the reaction cyclo[C(CHCH)CHCHCHCH]* → cyclo[C(CHC)CHCHCHCH]* + H* on Ru(10-11) | optB88-vdW//rev-vdW-DF2 (remark: the same calculation in rev-vdW-DF2 missed its lab check) | forward barrier Ea,fwd, referenced to the adsorbed reactant 0.46 eV
elementary step MoO(C6H6)* + * → Mo(C6H6)* + O* on Mo(321) | optB88-vdW//rev-vdW-DF2 (remark: the same calculation in rev-vdW-DF2 missed its lab check; only an estimate, as no saddle converged) | forward barrier Ea,fwd, referenced to the adsorbed reactant 0.70 eV
the reaction SiBrI3* → SiI3* + Br* on Si-terminated NbSi2(10-12) | RPBE//rev-vdW-DF2 (remark: the path may rise further; it probably has a faster way to split; only an estimate, as no saddle converged; further bonds break past the saddle; the reactant is unbound in this method, so this means little) | forward barrier Ea,fwd, referenced to the adsorbed reactant 0.10 eV
elementary step CH3C(O)CHCHCHCH* + * → CH3C(O)CHCCHCH* + H* on Ir(111) | RPBE//rev-vdW-DF2 | forward barrier Ea,fwd, referenced to the adsorbed reactant 0.50 eV
the reaction Ta(CH3)2Cl* → Ta(CH3)2* + Cl* on Al-terminated Al3Ta(110) | r2SCAN+rVV10//rev-vdW-DF2 (remark: the same calculation in rev-vdW-DF2 missed its lab check) | forward barrier Ea,fwd, referenced to the adsorbed reactant 0.58 eV
the reaction AlHF* → AlF* + H* on Al/Ni-terminated NiAl(110) | optB88-vdW//rev-vdW-DF2 (remark: the same calculation in rev-vdW-DF2 missed its lab check) | forward barrier Ea,fwd, referenced to the adsorbed reactant 0.07 eV
reaction Si3H8* → SiH3SiH2* + SiH3* on Si-terminated tetragonal MoSi2(112) precovered with 16.9 Si per nm², surface cell area 1.24 nm² | r2SCAN+rVV10//rev-vdW-DF2 (remark: the same calculation in rev-vdW-DF2 missed its lab check on clean surfaces' barriers; the surface itself rearranges; the layer rearranges into a lower form than its reference; the layer has a lower arrangement that the search missed; counts from the reactant's rearranged layer) | forward barrier Ea,fwd, referenced to the adsorbed reactant 0.72 eV | ETS − E(separately adsorbed products) 2.34 eV
*SiI3 → *SiI2 + *I on the Ni/Si-terminated NiSi(111) facet | optB88-vdW//rev-vdW-DF2 (remark: the same calculation in rev-vdW-DF2 missed its lab check) | forward barrier Ea,fwd, referenced to the adsorbed reactant 0.03 eV
elementary step SiH(CH3)2* + * → Si(CH3)2* + H* on Ni(111) | rev-vdW-DF2 (remark: this method missed its lab check) | forward barrier Ea,fwd, referenced to the adsorbed reactant 0.01 eV
surface decomposition of SiHBr* to SiBr* + H* on the Si termination of Mo3Si(110) | rev-vdW-DF2 (remark: this method missed its lab check; the top lies below the separated reactants or products) | forward barrier Ea,fwd, referenced to the adsorbed reactant 0.17 eV
dissociation of adsorbed SiH3N(CH3)2 into adsorbed SiH2N(CH3)2 and H on Si/Ti-terminated C54 TiSi2(131) (a < b < c setting) | rev-vdW-DF2 (remark: this method missed its lab check) | forward barrier Ea,fwd, referenced to the adsorbed reactant 0.00 eV | ETS − E(gas-phase reactant) -1.84 eV
surface reaction CO(a) → C(a) + O(a) on the Rh(111) facet | rev-vdW-DF2 (remark: this method missed its lab check) | forward barrier Ea,fwd, referenced to the adsorbed reactant 2.80 eV | ETS − E(gas-phase reactant) 0.70 eV
*CH3Cl → *CH3 + *Cl on the Al/Rh-terminated RhAl(110) facet | RPBE//rev-vdW-DF2 | forward barrier Ea,fwd, referenced to the adsorbed reactant 0.79 eV | ETS − E(gas-phase reactant) 0.88 eV
reaction SiH2Cl2* → SiH2Cl* + Cl* on Si-terminated CoSi2(111) precovered with 6.3 CH2CHCH2 per nm², surface cell area 1.12 nm² | RPBE//rev-vdW-DF2 (remark: the surface itself rearranges; the layer rearranges into a higher form than its reference, and a lower one may exist; the search may have missed a lower arrangement of the layer; only an estimate, as no saddle converged; the reactant is unbound in this method, so this means little) | forward barrier Ea,fwd, referenced to the adsorbed reactant 8.60 eV
the reaction CH3NCH* → CH3N* + CH* on Co(0001) | r2SCAN+rVV10//rev-vdW-DF2 (remark: the same calculation in rev-vdW-DF2 missed its lab check; the barrier may be too low, as DFT didn't follow the whole path) | forward barrier Ea,fwd, referenced to the adsorbed reactant 1.06 eV
the reaction C2* → 2 C* on Cu(111) | RPBE//rev-vdW-DF2 (remark: only an estimate, as no saddle converged; the top lies below the separated reactants or products) | forward barrier Ea,fwd, referenced to the adsorbed reactant 2.86 eV
reaction Ru(Me-amd)(CO)2* → Ru(Me-amd)(CO)* + CO* on Al-terminated RuAl(100), Me-amd: N,N'-dimethylacetamidinate | optB88-vdW//rev-vdW-DF2 (remark: the same calculation in rev-vdW-DF2 missed its lab check; the saddle has no imaginary mode on a rigid slab; the barrier may be too low, as DFT didn't follow the whole path) | forward barrier Ea,fwd, referenced to the adsorbed reactant 1.44 eV
*Ti(NH3)Br2 → *Ti(NH2)Br2 + *H on the N/Ti-terminated TiN(100) facet | optB88-vdW//rev-vdW-DF2 (remark: the same calculation in rev-vdW-DF2 missed its lab check) | forward barrier Ea,fwd, referenced to the adsorbed reactant 0.66 eV
the reaction SiH2N(CH3)2* → N(CH3)2* + SiH2* on Si-terminated Mo5Si3(110) | RPBE//rev-vdW-DF2 | forward barrier Ea,fwd, referenced to the adsorbed reactant 1.03 eV
Al(CH3)2ClI* → Al(CH3)2I* + Cl* on the Al-terminated θ-CuAl2(001) surface | rev-vdW-DF2 (remark: this method missed its lab check; a lower path, on which other bonds change too, may exist) | forward barrier Ea,fwd, referenced to the adsorbed reactant 0.61 eV
dissociation of adsorbed CpH into adsorbed Cp and H on Al/Ir-terminated IrAl(110) | optB88-vdW//rev-vdW-DF2 (remark: the same calculation in rev-vdW-DF2 missed its lab check) | forward barrier Ea,fwd, referenced to the adsorbed reactant 1.08 eV | ETS − E(gas-phase reactant) -0.78 eV
surface decomposition of AlFI* to AlF* + I* on the Al termination of Al3Ti(110) | r2SCAN+rVV10//rev-vdW-DF2 (remark: the same calculation in rev-vdW-DF2 missed its lab check; the top lies below the separated reactants or products) | forward barrier Ea,fwd, referenced to the adsorbed reactant 0.27 eV
the reaction Al(CH3)3Br* → Al(CH3)2Br* + CH3* on Al/Sc-terminated Al3Sc(111) | r2SCAN+rVV10//rev-vdW-DF2 (remark: the same calculation in rev-vdW-DF2 missed its lab check; an adsorbate has partly split; an earlier saddle may be higher) | forward barrier Ea,fwd, referenced to the adsorbed reactant 0.26 eV